formula	space group	theory	result
ordered Ba₀.₅Sr₀.₅Mg₂N₂	P3̄m1, trigonal	r2SCAN	shear modulus 69 GPa; Young's modulus 168 GPa
ordered AgTa₀.₅Nb₀.₅S₂	P6̄m2, hexagonal	HSE06	formation energy -0.93 eV per atom